- orthorhombic Y₆Pt₂Sn (space group Immm, no. 71): DFT (r2SCAN) nearest neighbours (Y–Pt) 2.76 Å, nearest neighbours (Y–Sn) 3.14 Å
- Cd2TeS (space group P-4m2): r²SCAN+rVV10 elastic constant (C11) 77.7 GPa, elastic constant (C12) 32.4 GPa, elastic constant (C13) 45.4 GPa, elastic constant (C33) 59.9 GPa, elastic constant (C44) 18.8 GPa, elastic constant (C66) 8.7 GPa
- Y6As2PS3 (space group C2/m): DFT (r2SCAN) permittivity at 633 nm (ε1) 2.2, permittivity at 633 nm (ε2) 0.76
- orthorhombic TiSnBi (space group Fddd, no. 70): DFT (r2SCAN) mean Bader basin volume (Ti) 12.7 Å³, mean Bader basin volume (Sn) 27.6 Å³, mean Bader basin volume (Bi) 29.2 Å³
- rhombohedral BaNi₂Rh (space group R-3m, no. 166): DFT (r2SCAN) states at the Fermi level 1.43 per eV per atom
- tetragonal FeSi₂ (space group P4/mmm, no. 123): DFT (r2SCAN) mean spins with what they induce (Fe) 0.15 μB
- tetragonal Sc₄CuAg₃ (space group P4/mmm, no. 123): DFT (r2SCAN) resistivity times mean free path along worst axis 12.6 ×10⁻¹⁶ Ω m²
- orthorhombic SrY₂Se₃ (space group Immm, no. 71): r²SCAN+rVV10 unscreened plasma energy of free electrons 4.77 eV, least unscreened plasma energy over polarisations 4.21 eV, lowest plasmon 2.24 eV, width of clear window above plasmon 0.44 eV, plasmonic quality −ε1/ε2 at 633 nm 1.2, sunlight absorbed by an opaque piece 44 %